| Compound | Symmetry | Case | Functional | Remark | Result |
|---|---|---|---|---|---|
| a 6-atom Sn cluster on hydroxylated α-Al2O3(0001), with 15.3 bridging OH per nm² | - | lowest form found, unreacted with the surface | r²SCAN+rVV10 | this method missed its lab check; may include a change of the surface itself | dissociation energy for loss of one atom as an isolated adatom 2.24 eV |
| RuAl | Pm-3m, No. 221 | off-center substitutional B at the Ru site | RPBE | not checked against measurements | defect formation energy relative to the lowest-energy B site at the Ru-rich limit where a native defect becomes spontaneous 2.21 eV; defect formation energy relative to the lowest-energy B site at the Al-rich limit where a native defect becomes spontaneous 0.86 eV; formation energy relative to the most stable B site, at the midpoint of the chemical potential range 1.38 eV |
| rutile TiO2 | P42/mnm | interstitial Ru | r2SCAN | the spin is unsure; a lower state may be missing | N_unpaired (q = +6) 2; N_unpaired (q = +5) 3; N_unpaired (q = +4) 2; N_unpaired (q = +3) 1; N_unpaired (q = +2) 0.0; N_unpaired (q = +1) 1 |
| wurtzite GaN with Y on 8.33% of the cation sites | - | stress-free, one quasi-random Ga44Y4N48 cell, single domain | HSE06 | the same calculation in r2SCAN+rVV10 missed its lab check | piezoelectric coefficient d33 4.7 pm/V; piezoelectric coefficient d31 -2.2 pm/V; piezoelectric coefficient d15 -3.4 pm/V; effective piezoelectric coefficient d33,f of a clamped film along c 3.33 pm/V |
| the gas-phase reaction AlClF2 → AlClF + F | - | - | optB88-vdW//PBE0-D3(BJ) | not checked against measurements | molar enthalpy of reaction at 298 K 638.3 kJ mol⁻¹ |
| clean β-Si3N4(0001) surface | - | Cl atom (bonded to Si of the surface) of reacted AlMe2Cl (split into Al (on N), 2 × CH3 (on Si) and Cl (on Si)), coverage 0.67 per nm² | r²SCAN ΔSCF on r²SCAN+rVV10 geometries | not checked against measurements; the surface is metastable, as it has a lower form; other products may be lower | core-level Cl 2p3/2 binding-energy shift (relative to Cl bonded to Al in gaseous AlMe2Cl) -0.28 eV; initial-state part of the Cl 2p3/2 shift (relative to Cl bonded to Al in gaseous AlMe2Cl) 1.13 eV; final-state (screening) part of the Cl 2p3/2 shift (relative to Cl bonded to Al in gaseous AlMe2Cl) -1.41 eV |
| α-cristobalite SiO2(101) with 4.9 single silanols per nm² | - | Si atom (in C2H8NSi; bonded to 2 H and N, and to O of the surface) of the adsorbed product of the step O-SiH2(NEt2)* → O-SiH2(NHEt)* + CH2=CH2 (earlier: SiH2(NEt2)2 binds at O-H and loses NEt2 as HNEt2), coverage 0.61 per nm² | r²SCAN+rVV10 | the product may have lower forms | d_Si-H 1.48 Å; d_Si-N 1.74 Å; distance from adsorbate Si to the bonded surface O atom 1.62 Å; height above the topmost non-hydrogen atom of the adsorbate-free surface 1.5 Å |
| amorphous In-Ga-Zn oxide (In:Ga:Zn = 2:2:1) | - | O atom (bonded to 2 Ga and 1 Zn; 3.13 Å from the defect) at interstitial H (charge -1; as a hydroxyl; nearest metals Zn at 2.4 Å, Ga at 2.5 Å, In at 2.5 Å, In at 3.0 Å and Ga at 3.2 Å) | HSE06 on r²SCAN geometries | such values missed their lab check; a learned potential made the glass; it may ionize in a larger cell; metals trap two of the electrons, and in HSE06 such forms are almost never as stable as charge +1 | ¹⁷O quadrupole coupling constant (C_Q) 5.83 MHz |
| the aqueous cleavage of the Si-O bond of SiF3-OSiH3 (a cluster model of SiO2) by H3PO4 | - | 3 further explicit waters, etchant at 1 mol/L, associative path | r²SCAN-D4/SMD//B3LYP-D4 | this method missed its lab check | Gibbs free energy of the product complex relative to the separated reactants at 25 °C 21.6 kJ mol⁻¹ |
| the aqueous conversion of [Ce(C2H6O7P2)(H2O)7]²⁺ (tricapped trigonal prismatic, singlet, ligand bound by 2 phosphoryl O, protonated at alcohol O and phosphoryl O ×2) to [Ce(C2H7O7P2)(OH)(H2O)5]²⁺ (square antiprismatic, singlet, ligand bound by 2 phosphoryl O, protonated at alcohol O and phosphoryl O ×3) | - | balanced by liquid water; ligand, in any protonation state: 1-hydroxyethane-1,1-diphosphonate | r²SCAN-D4/SMD//B3LYP-D4 with no outer waters | not checked against measurements | standard free energy change ΔG° at 25 °C 12.9 kJ mol⁻¹ |
| the aqueous oxidation of the Si-H bond of Si(GeH3)2(SiH3)-H (a cluster model of SiGe) by peracetic acid | - | 3 further explicit waters, etchant at 1 mol/L, one-step oxidation | ωB97M-V/C-PCM//B3LYP-D4 | this method missed its lab check; the change with temperature is unreliable; B3LYP-D4 and ωB97M-V disagree, so the saddle may be misplaced; probably too high, as this functional overestimates saddles with a long O-O bond | base-10 logarithm of the per-bond Eyring rate in s⁻¹ at 80 °C and an etchant concentration of 1 mol L⁻¹ -11.8 |
| reaction C2H5* + O* → C2H4* + OH* on the Cu(111) surface | - | - | harmonic transition-state theory on optB88-vdW//rev-vdW-DF2 | the same calculation in rev-vdW-DF2 missed its lab check on barriers | log10(kf/s⁻¹) at 200 °C, per site at unit coverages 7.7; log10(kf/s⁻¹) at 300 °C, per site at unit coverages 8.6; log10(kf/s⁻¹) at 400 °C, per site at unit coverages 9.3; common logarithm of the rate constant of the back reaction in s⁻¹ per site, at 300 °C and unit coverages 4.2 |
| gas-phase oxidative addition Rh(C2H4)Cp + SiH2Cl2 → Rh(SiH2Cl)(C2H4)CpCl | - | - | ωB97X-D3(BJ) | - | q_Hirshfeld(Rh) in the first reactant 0.31 e; second reactant's reacting Si–Cl bond length 2.04 Å; MBO of the reacting Si–Cl bond in reactant 2 1.18; Hirshfeld charge on Si in the second reactant 0.35 e |
| gaseous Zr(OMe)3 | - | name: trimethoxozirconium | r²SCAN-D4//ωB97X-D3(BJ) | not checked against measurements | IP_vert 6.08 eV; adiabatic ionisation energy 5.87 eV; electron affinity (vertical) 0.10 eV; AEA 0.17 eV; vertical detachment energy of the anion 0.16 eV |
| an O vacancy with added H near the interface of amorphous SiO2 on amorphous InGaZnO4 (model 2) | - | 0.4 Å into the amorphous SiO2 from interface 1 | TASK | one site in one model; shallow levels aren't counted; the passivant doesn't stay bonded at the defect; includes a wider rearrangement of the stack; its depth differs with its charge | q(EF = E_VBM), a-InGaZnO4 3 e; q at EF = E_CBM of amorphous InGaZnO4 1 e |
| carbon dangling bond with three silicon back bonds near the interface between SiO2 and the polar surfaces of 4H-SiC | - | 0.8 Å into the 4H-SiC from interface 2, the C face, (000-1), of 4H-SiC against SiO2, total charge 0, reaction: C• + H2 → C-H + H | r2SCAN | one path at one site in one model; the same calculation in HSE06 missed its lab check | activation energy of the forward reaction 0.16 eV |
| NiAl | Pm-3m | free-standing 0.2 nm thick (110) film, 1 atomic layer | r2SCAN | not checked against measurements | E − E_bulk per atom at 0 K 1.338 eV atom⁻¹; excess energy per unit nominal surface area at 0 K 1.85 J m⁻² |
| NiSi | Pnma, No. 62 | cobalt impurity atoms dissolved, rich limits set by the pure elements or spontaneous vacancies, ignoring other compounds | PBEsol on r²SCAN geometries | the same calculation in r2SCAN missed its lab check; this route is in doubt | Q (V_Si mechanism, equilibrium, Ni-rich, from the most stable site) 2.79 eV; equilibrium activation energy for diffusion by the Si vacancy mechanism, relative to its most stable site (Si-rich limit) 6.34 eV |
| Si segregated to the coincidence interface between Cu(111) and Ru(0001) | - | one solute atom per 0.72 nm², matched at 13:12 surface cells, rotated by 16.1°, Ru strained by -2.7% and -2.7% | r2SCAN | this method missed its lab check; an idealized interface, with no sites tried inside the Ru; the conductor would break within itself first | change in Griffith work of interfacial separation per solute atom (Rice-Wang, negative if embrittling), solute on the copper fracture surface 0.07 eV; work of separation with solute minus that without, per area (solute on the Cu side of the fracture) 0.02 J m⁻² |
| mono-H-terminated Si(111), one H per top-layer Si | - | etch step (*Si)GeBr3 + H(g) → *Si• + GeHBr3(g) (H• breaking the last Ge-Si back bond, from the Ge side), 1.15 nm² cell | rev-vdW-DF2//r²SCAN+rVV10 | r2SCAN+rVV10 missed its lab check on barriers; semilocal DFT tends to lower or remove radicals' barriers; the saddle covers only a later part of the step | apparent activation barrier relative to the separated reactants -0.37 eV |
| Ta2N | P-31m, No. 162 | Co-for-N substitution (Co_N), the lowest of the inequivalent sites | r2SCAN | not checked against measurements | E_sol(Co) vs. bulk Co and N2 5.85 eV |
| two-atom system of uncharged Ne and Co in free space | - | lowest electronic state found, spin-unrestricted | scalar-relativistic Hartree-Fock | unlike r2SCAN's | net number of unpaired electrons at 1.2 Å 3; net number of unpaired electrons at 1.3 Å 3; net number of unpaired electrons at 1.4 Å 3 |
| [Zn(NO3)(H2O)5]+ in water | - | octahedral, singlet, ligand bound by 1 O; ligand, in any protonation state: nitrate | ωB97M-V/SMD//B3LYP-D4 with no outer waters | - | IAO charge on Zn 1.57 e; net charge on the NO3 ligand from IAO population analysis -0.86 e; average intrinsic atomic orbital (IAO) charge per coordinated water molecule 0.06 e; highest IAO charge on any H atom 0.436 e |
| PH3 on the 2×1 Ge(100) surface, each dimer half OH- and half H-terminated, with the OH ends all on one side of the row | - | coverage 0.78 per nm², intact | r²SCAN+rVV10 | - | shortest non-bonded adsorbate P to surface H distance 2.43 Å; largest change in P-H bond length on adsorption -0.008 Å |